Simulation summary

According to transition-state theory on r²SCAN+rVV10 (no better than guessing on published processes), the initial uptake of tricarbonyl(trimethylenemethane)ruthenium after the inhibitor acetic acid (100 Pa; a layer with a one-molecule gap in each cell wherever it stays) on TiN(111), with a full layer of O in the places of the next N, and H on one O in three versus amorphous SiO2 with 4.1 OH per nm² (precursor at 10 Pa) (remark: this method missed its lab check on sticking probabilities; first steps on ideal surfaces, not a film's selectivity; one patch of a glass that a learned potential made; the limits are for a further step that takes 1 s or no time; the reference surface relaxed to a lower form; the slab has a lower form; this approach missed its lab check on selectivity; uptake on oxidised TiN is rough) has a lower end of the estimated range of log10 of the oxidised TiN versus SiO<sub>2</sub> uptake-rate ratio at 250 °C of -0.2 and a log10 of the oxidized-TiN/SiO<sub>2</sub> uptake rate ratio, upper limit, at 250 °C of 2.1.